At the CHGNet 0.3.0 (machine-learned potential) level, L10 NiFe (No. 123) ([110], [001] shear strain component = +5.4%) (remark: without LO-TO splitting) shows an ω_max(Γ) of 186 cm^-1. At the SevenNet-0 (machine-learned potential) level, PtCoGeSi (Pmc21) (remark: without LO-TO splitting) shows an ω_max(Γ) of 359 cm^-1.